TaSbO5 (Amm2), substitutional vanadium impurity at the Sb site, 1 out of 4; r²SCAN (remark: doubtful: it includes the strain energy of another functional's geometry); substitutional energy: -2.95 eV
cubic niobium-tin, Cd_Sn center, 1 out of 8; PBEsol; substitutional energy: 1.70 eV